DFT results

Ca₅Au₄ [P2₁/c], after r2SCAN structural relaxation, unit cell with c < a < b by HSE06 + Boltzmann transport with a constant relaxation time (remark: the same calculation in r2SCAN missed its lab check on Hall coefficients for a constant mean free path) => directionally averaged low-field Hall coefficient R_0 at T = 295 K -2.43 ×10⁻¹⁰ m³/C
fluorite-type cobalt disilicide, r2SCAN-relaxed structure by LAK + Boltzmann transport with a constant relaxation time (remark: the same calculation in r2SCAN missed its lab check on Hall coefficients for a constant mean free path) => initial slope dρ_H/dB of the ordinary Hall resistivity at 295 K (negative if electron-like) 2.37 ×10⁻¹⁰ m³/C
InTaSe2 [P-6m2], r2SCAN structure by HSE06 + Boltzmann transport with a constant relaxation time (remark: the same calculation in r2SCAN missed its lab check on Hall coefficients for a constant mean free path; the lattice has imaginary phonons at 295 K in one or more functionals; a component's sign depends on the scattering that is assumed) => 295 K ordinary Hall coeff. (low field, B along a, − for electrons, + for holes) 3.63 ×10⁻¹⁰ m³/C, ordinary Hall resistivity per unit field ρ_H/B at 295 K for weak B along c (negative for electron-like conduction) -3.99 ×10⁻¹⁰ m³/C, directionally averaged low-field Hall coefficient R_0 at T = 295 K 1.09 ×10⁻¹⁰ m³/C
SrNi2Al9 [P6/mmm], r2SCAN structure by HSE06 + Boltzmann transport with a constant relaxation time (remark: the same calculation in r2SCAN missed its lab check on Hall coefficients for a constant mean free path; the mean Hall coefficient's sign depends on the scattering that is assumed) => 295 K ordinary Hall coeff. (low field, B along a, − for electrons, + for holes) 4.63 ×10⁻¹⁰ m³/C, ordinary Hall resistivity per unit field ρ_H/B at 295 K for weak B along c (negative for electron-like conduction) -0.151 ×10⁻¹⁰ m³/C, directionally averaged low-field Hall coefficient R_0 at T = 295 K 3.04 ×10⁻¹⁰ m³/C
BaPtAs [P2₁3], r2SCAN-relaxed structure by HSE06 + Boltzmann transport with a constant mean free path (remark: the same calculation in r2SCAN missed its lab check; without dispersion, so weakly bound layers or chains may lie too far apart; the mean Hall coefficient's sign depends on the scattering that is assumed) => initial slope dρ_H/dB of the ordinary Hall resistivity at 295 K (negative if electron-like) 42.4 ×10⁻¹⁰ m³/C
LuRuB4 [Pbam], r2SCAN structure, axes c < a < b by HSE06 + Boltzmann transport with a constant relaxation time (remark: the same calculation in r2SCAN missed its lab check on Hall coefficients for a constant mean free path) => 295 K ordinary Hall coeff. (low field, B along a, − for electrons, + for holes) -1.91 ×10⁻¹⁰ m³/C, ordinary Hall coefficient for B ∥ b and ω_cτ ≪ 1 at 295 K (R_H < 0 for electrons) -6.91 ×10⁻¹⁰ m³/C, ordinary Hall resistivity per unit field ρ_H/B at 295 K for weak B along c (negative for electron-like conduction) -10.8 ×10⁻¹⁰ m³/C, directionally averaged low-field Hall coefficient R_0 at T = 295 K -6.54 ×10⁻¹⁰ m³/C
L12-ordered CuAu₃, r2SCAN-relaxed structure by LAK + Boltzmann transport with a constant mean free path (remark: the same calculation in r2SCAN missed its lab check) => initial slope dρ_H/dB of the ordinary Hall resistivity at 295 K (negative if electron-like) -0.699 ×10⁻¹⁰ m³/C
CaZn₅ [P6/mmm], r2SCAN-relaxed structure by HSE06 + Boltzmann transport with a constant mean free path (remark: the same calculation in r2SCAN missed its lab check) => 295 K ordinary Hall coeff. (low field, B along a, − for electrons, + for holes) 1.75 ×10⁻¹⁰ m³/C, ordinary Hall resistivity per unit field ρ_H/B at 295 K for weak B along c (negative for electron-like conduction) 0.539 ×10⁻¹⁰ m³/C, directionally averaged low-field Hall coefficient R_0 at T = 295 K 1.34 ×10⁻¹⁰ m³/C
YNi3Ga2 [P6/mmm], r2SCAN structure by HSE06 + Boltzmann transport with a constant mean free path (remark: the same calculation in r2SCAN missed its lab check; the mean Hall coefficient's sign depends on the scattering that is assumed; so anisotropic that a polycrystal's value can lie far from the mean) => 295 K ordinary Hall coeff. (low field, B along a, − for electrons, + for holes) -2.43 ×10⁻¹⁰ m³/C, ordinary Hall resistivity per unit field ρ_H/B at 295 K for weak B along c (negative for electron-like conduction) -7.34 ×10⁻¹⁰ m³/C, directionally averaged low-field Hall coefficient R_0 at T = 295 K -4.07 ×10⁻¹⁰ m³/C
Lu₃Cu₃Ga₈ [Immm], r2SCAN-relaxed structure, a < b < c by r²SCAN+SOC + Boltzmann transport with a constant mean free path (remark: the same calculation in r2SCAN missed its lab check; the mean Hall coefficient's sign depends on the scattering that is assumed) => 295 K ordinary Hall coeff. (low field, B along a, − for electrons, + for holes) -2.04 ×10⁻¹⁰ m³/C, ordinary Hall coefficient for B ∥ b and ω_cτ ≪ 1 at 295 K (R_H < 0 for electrons) -3.40 ×10⁻¹⁰ m³/C, ordinary Hall resistivity per unit field ρ_H/B at 295 K for weak B along c (negative for electron-like conduction) 1.76 ×10⁻¹⁰ m³/C, directionally averaged low-field Hall coefficient R_0 at T = 295 K -1.23 ×10⁻¹⁰ m³/C
hexagonal Laves phase LuRe₂, r2SCAN-relaxed structure by r²SCAN+SOC + Boltzmann transport with a constant mean free path (remark: the same calculation in r2SCAN missed its lab check; the mean Hall coefficient's sign depends on the scattering that is assumed) => 295 K ordinary Hall coeff. (low field, B along a, − for electrons, + for holes) 0.053 ×10⁻¹⁰ m³/C, ordinary Hall resistivity per unit field ρ_H/B at 295 K for weak B along c (negative for electron-like conduction) 1.51 ×10⁻¹⁰ m³/C, directionally averaged low-field Hall coefficient R_0 at T = 295 K 0.540 ×10⁻¹⁰ m³/C
LaAuSb2 [P4/nmm], r2SCAN structure by r²SCAN+SOC + Boltzmann transport with a constant mean free path (remark: the same calculation in r2SCAN missed its lab check; without dispersion, so weakly bound layers or chains may lie too far apart; the mean Hall coefficient's sign depends on the scattering that is assumed; so anisotropic that a polycrystal's value can lie far from the mean) => 295 K ordinary Hall coeff. (low field, B along a, − for electrons, + for holes) -5.68 ×10⁻¹⁰ m³/C, ordinary Hall resistivity per unit field ρ_H/B at 295 K for weak B along c (negative for electron-like conduction) 2.78 ×10⁻¹⁰ m³/C, directionally averaged low-field Hall coefficient R_0 at T = 295 K -2.86 ×10⁻¹⁰ m³/C